compound  functional  interfacial energy [J m⁻²]
ErSi contact to Si(111), with segregated B  r2SCAN  1.03